DFT results

- NbTi3O8 (space group P2/m): PBEsol minimum distance from Ti to its nearest neighbors 1.931 Å, longest Ti–neighbour distance in the first coordination sphere 2.010 Å